a freestanding ZrO₂ membrane with (201) faces and 8 cation layers, derived from the antipolar orthorhombic Pbca polymorph (indices for (a, b, c) = (10.1, 5.3, 5.1) Å, 3 H₂O(ads) per 75 Å² on each side) was studied in r²SCAN+rVV10 (remark: not checked against measurements; sensitive to the arrangement of H), where its magnitude of the difference between its faces' vacuum levels equals 0.00 eV and its change in ionisation energy from the bare film (from the bulk band edge, mean of both faces) equals 0.39 eV. Within r²SCAN+rVV10, a slab model of the tetragonal Hf₀.₅Zr₀.₅O₂ (101) surface (P42/nmc, free-standing, 5 cation layers) (1 H₂O adsorbed on each side of the slab per 45 Å² cell, Hf and Zr on alternating planes, indexed to a 3.6 × 3.6 × 5.2 Å bulk cell) (remark: not checked against measurements; sensitive to the arrangement of H) is found to have a magnitude of the difference between its faces' vacuum levels of 0.04 eV and a change in ionisation energy from the bare film (from the bulk band edge, mean of both faces) of -0.41 eV. a slab model of the tetragonal HfO₂ (100) surface (P42/nmc, free-standing, 8 cation layers) (indices for (a, b, c) = (3.6, 3.6, 5.2) Å, 2 H₂O(ads) per 37 Å² on each side) was studied in r²SCAN on r²SCAN+rVV10 geometries (remark: not checked against measurements; sensitive to the arrangement of H), where its magnitude of the difference between its faces' vacuum levels equals 0.01 eV.